Simulation summary

| compound | symmetry | method | remark | energy of mixing from TiAgCuAl and TiAgCuGa in the F-43m structure [meV/atom] |
|---|---|---|---|---|
| cubic ordered TiAgCuAl0.25Ga0.75 | P-43m | LDA | doubtful: it includes the strain energy of another functional's geometry | 0.136 |
| cubic ordered TiAgCuAl0.75Ga0.25 | P-43m | LDA | doubtful: it includes the strain energy of another functional's geometry | 0.144 |